{"compound": "Hf16Ta2CdGa4C12Bi4", "space_group": "No. 164", "method": "r2SCAN+rVV10", "elongation of the Wulff shape": 1, "flatness of the Wulff polyhedron": 8.4, "relative area of the most exposed facet family in the Wulff construction [%]": 82, "weighted surface energy of the Wulff shape [J m-2]": 0.53, "sphericity of the Wulff shape": 0.47}
{"compound": "Cs2Sb3As3Te", "space_group": "No. 2", "method": "r2SCAN+rVV10", "elongation of the Wulff shape": 1.14, "flatness of the Wulff polyhedron": 1.07, "relative area of the most exposed facet family in the Wulff construction [%]": 16, "weighted surface energy of the Wulff shape [J m-2]": 0.20, "5 nm particle formation energy [eV atom⁻¹]": -0.280, "sphericity of the Wulff shape": 0.94}
{"compound": "Zr3Fe5Co3Al", "space_group": "No. 160", "method": "DFT-r2SCAN", "elongation of the Wulff shape": 1, "flatness of the Wulff polyhedron": 1.02, "relative area of the most exposed facet family in the Wulff construction [%]": 30, "weighted surface energy of the Wulff shape [J m-2]": 2.30, "5 nm particle formation energy [eV atom⁻¹]": 0.024, "sphericity of the Wulff shape": 0.98}
{"compound": "Sc6SbSe4", "space_group": "No. 63", "method": "DFT-r2SCAN", "elongation of the Wulff shape": 1.26, "flatness of the Wulff polyhedron": 1, "relative area of the most exposed facet family in the Wulff construction [%]": 54, "weighted surface energy of the Wulff shape [J m-2]": 0.69, "5 nm particle formation energy [eV atom⁻¹]": -1.409, "sphericity of the Wulff shape": 0.87}
{"compound": "MnCo5Al6", "space_group": "No. 65", "method": "DFT-r2SCAN", "elongation of the Wulff shape": 1.02, "flatness of the Wulff polyhedron": 1, "weighted surface energy of the Wulff shape [J m-2]": 2.13, "5 nm particle formation energy [eV atom⁻¹]": -0.270, "sphericity of the Wulff shape": 0.93}
{"compound": "ZrSn3O8", "space_group": "P2/m", "method": "DFT-r2SCAN", "elongation of the Wulff shape": 1.2, "flatness of the Wulff polyhedron": 1.12, "relative area of the most exposed facet family in the Wulff construction [%]": 22, "weighted surface energy of the Wulff shape [J m-2]": 1.46, "5 nm particle formation energy [eV atom⁻¹]": -2.172, "sphericity of the Wulff shape": 0.93}
{"compound": "Cs2Mg25H52", "space_group": "I-42m", "method": "r2SCAN+rVV10", "elongation of the Wulff shape": 1, "flatness of the Wulff polyhedron": 2.15, "relative area of the most exposed facet family in the Wulff construction [%]": 52, "weighted surface energy of the Wulff shape [J m-2]": 0.43, "5 nm particle formation energy [eV atom⁻¹]": -0.222, "sphericity of the Wulff shape": 0.79}
{"compound": "Na2Y2Hg3", "space_group": "No. 99", "method": "r2SCAN+rVV10", "elongation of the Wulff shape": 1, "flatness of the Wulff polyhedron": 3, "relative area of the most exposed facet family in the Wulff construction [%]": 59, "weighted surface energy of the Wulff shape [J m-2]": 0.50, "5 nm particle formation energy [eV atom⁻¹]": -0.273, "sphericity of the Wulff shape": 0.74}
{"compound": "Ta9W12SnBi", "space_group": "No. 139", "method": "DFT-r2SCAN", "elongation of the Wulff shape": 1, "flatness of the Wulff polyhedron": 44.10, "relative area of the most exposed facet family in the Wulff construction [%]": 96, "sphericity of the Wulff shape": 0.19}
{"compound": "HfC", "space_group": "No. 194", "method": "DFT-r2SCAN", "elongation of the Wulff shape": 1, "flatness of the Wulff polyhedron": 1.05, "relative area of the most exposed facet family in the Wulff construction [%]": 38, "weighted surface energy of the Wulff shape [J m-2]": 1.96, "5 nm particle formation energy [eV atom⁻¹]": -0.580, "sphericity of the Wulff shape": 0.86, "experimental value": "HfC (phase not stated): mean surface energy 2.13 J/m² (1723 K, multiphase equilibrium)"}
{"compound": "Co12Ni9Te4", "space_group": "No. 25", "method": "DFT-r2SCAN", "elongation of the Wulff shape": 1.03, "flatness of the Wulff polyhedron": 10.42, "relative area of the most exposed facet family in the Wulff construction [%]": 85, "weighted surface energy of the Wulff shape [J m-2]": 0.35, "sphericity of the Wulff shape": 0.42}
{"compound": "Rb2Mg7Mo12O32", "space_group": "P-3m1", "method": "DFT-r2SCAN", "elongation of the Wulff shape": 1, "flatness of the Wulff polyhedron": 4.48, "relative area of the most exposed facet family in the Wulff construction [%]": 71, "weighted surface energy of the Wulff shape [J m-2]": 0.56, "5 nm particle formation energy [eV atom⁻¹]": -2.262}
{"compound": "Hf6O", "space_group": "R-3", "method": "DFT-r2SCAN", "elongation of the Wulff shape": 1, "flatness of the Wulff polyhedron": 1.08, "relative area of the most exposed facet family in the Wulff construction [%]": 37, "weighted surface energy of the Wulff shape [J m-2]": 2.03, "5 nm particle formation energy [eV atom⁻¹]": -0.555, "sphericity of the Wulff shape": 0.95}
{"compound": "rhombohedral LaFeO3", "space_group": "R-3c", "method": "r2SCAN+U", "elongation of the Wulff shape": 1, "flatness of the Wulff polyhedron": 1.03, "relative area of the most exposed facet family in the Wulff construction [%]": 45, "weighted surface energy of the Wulff shape [J m-2]": 1.18, "5 nm particle formation energy [eV atom⁻¹]": -2.727, "sphericity of the Wulff shape": 0.94}
{"compound": "CsB4O6", "space_group": "No. 55", "method": "DFT-r2SCAN", "remark": "with most of the surface rearranged", "elongation of the Wulff shape": 2.12, "flatness of the Wulff polyhedron": 1.05, "relative area of the most exposed facet family in the Wulff construction [%]": 38, "weighted surface energy of the Wulff shape [J m-2]": 0.44, "5 nm particle formation energy [eV atom⁻¹]": -2.350, "sphericity of the Wulff shape": 0.85}
{"compound": "Ba13Bi11O36", "space_group": "P-1", "method": "DFT-r2SCAN", "elongation of the Wulff shape": 1.06, "flatness of the Wulff polyhedron": 1.11, "relative area of the most exposed facet family in the Wulff construction [%]": 17, "weighted surface energy of the Wulff shape [J m-2]": 0.67, "5 nm particle formation energy [eV atom⁻¹]": -1.943, "sphericity of the Wulff shape": 0.94}
{"compound": "BaRh8Ga6Bi2", "space_group": "No. 123", "method": "DFT-r2SCAN", "elongation of the Wulff shape": 1, "flatness of the Wulff polyhedron": 3.67, "relative area of the most exposed facet family in the Wulff construction [%]": 64, "weighted surface energy of the Wulff shape [J m-2]": 0.65, "5 nm particle formation energy [eV atom⁻¹]": -0.545, "sphericity of the Wulff shape": 0.70}
{"compound": "CsNaHf2Ta32Bi4", "space_group": "P4mm", "method": "r2SCAN+rVV10", "elongation of the Wulff shape": 1, "flatness of the Wulff polyhedron": 11.74, "relative area of the most exposed facet family in the Wulff construction [%]": 87, "weighted surface energy of the Wulff shape [J m-2]": 0.42, "sphericity of the Wulff shape": 0.40}
{"compound": "Sc3MgN", "space_group": "No. 221", "method": "DFT-r2SCAN", "elongation of the Wulff shape": 1, "flatness of the Wulff polyhedron": 1, "weighted surface energy of the Wulff shape [J m-2]": 1.38, "5 nm particle formation energy [eV atom⁻¹]": -0.690, "sphericity of the Wulff shape": 0.90}
{"compound": "grossite CaAl4O7", "method": "r2SCAN+rVV10", "remark": "with most of the surface rearranged", "elongation of the Wulff shape": 1.15, "flatness of the Wulff polyhedron": 1.44, "relative area of the most exposed facet family in the Wulff construction [%]": 27, "weighted surface energy of the Wulff shape [J m-2]": 1.42, "5 nm particle formation energy [eV atom⁻¹]": -3.203, "sphericity of the Wulff shape": 0.91}
{"compound": "ZrAl3-type MnPd3", "method": "DFT-r2SCAN", "elongation of the Wulff shape": 1.01, "flatness of the Wulff polyhedron": 1, "weighted surface energy of the Wulff shape [J m-2]": 1.59, "5 nm particle formation energy [eV atom⁻¹]": -0.175, "sphericity of the Wulff shape": 0.93}
{"compound": "CsY30N30", "space_group": "C2/m", "method": "r2SCAN+rVV10", "elongation of the Wulff shape": 1.07, "flatness of the Wulff polyhedron": 2.37, "relative area of the most exposed facet family in the Wulff construction [%]": 53, "weighted surface energy of the Wulff shape [J m-2]": 0.87, "5 nm particle formation energy [eV atom⁻¹]": -1.798, "sphericity of the Wulff shape": 0.73}
{"compound": "Ba2AgIn7", "space_group": "No. 115", "method": "r2SCAN+rVV10", "elongation of the Wulff shape": 1.02, "flatness of the Wulff polyhedron": 1, "weighted surface energy of the Wulff shape [J m-2]": 0.74, "5 nm particle formation energy [eV atom⁻¹]": -0.311, "sphericity of the Wulff shape": 0.95}
{"compound": "YPd5Si", "space_group": "No. 123", "method": "DFT-r2SCAN", "elongation of the Wulff shape": 1, "flatness of the Wulff polyhedron": 1.01, "relative area of the most exposed facet family in the Wulff construction [%]": 35, "weighted surface energy of the Wulff shape [J m-2]": 1.68, "5 nm particle formation energy [eV atom⁻¹]": -0.623, "sphericity of the Wulff shape": 0.96}